With HSE06, we obtain for CsK3Ag2SbBi (Pm, #6) (remark: doubtful: it includes the strain energy of another functional's geometry) an enthalpy of mixing ΔH_mix from the Amm2 end members K4Ag2SbBi and Cs4Ag2SbBi of 10.67 meV/atom.
Calculations on Cs3KAg2SbBi (Pm, #6) with LDA (remark: doubtful: it includes the strain energy of another functional's geometry) yield an enthalpy of mixing ΔH_mix from the Amm2 end members K4Ag2SbBi and Cs4Ag2SbBi of 7.418 meV/atom.